First-principles data

cobalt aluminide (space group Pm-3m, cubic), C atoms randomly occupying interstitial sites, 6.1 per 100 lattice sites, begun with parallel moments by DFT-PBEsol (remark: not fully relaxed) => typical dNN(C–C) 3.60 Å, typical dNN(C→Al) 2.08 Å, typical dNN(C→Co) 1.72 Å, typical dNN(Al–Al) 2.77 Å, typical dNN(Al→Co) 2.41 Å, typical dNN(Co–Co) 2.78 Å
amorphous Ru45W30C25 (a-Ru45W30C25), melt-quenched by DFT-PBEsol (remark: some light atoms bonded to each other; a learned potential made the glass) => C-to-closest-C separation (typ.) 2.96 Å, C-to-closest-W separation (typ.) 2.10 Å, C-to-closest-Ru separation (typ.) 2.04 Å, W-to-closest-W separation (typ.) 2.78 Å, W-to-closest-Ru separation (typ.) 2.58 Å, Ru-to-closest-Ru separation (typ.) 2.61 Å